Calculated properties

With PBEsol, we obtain for wurtzite InN (P63mc) (-3% biaxial strain in the (10-10) plane) an energy relative to the unstrained cell of 19.03 meV/atom and a mean in-plane stress, positive in tension of -6.572 GPa.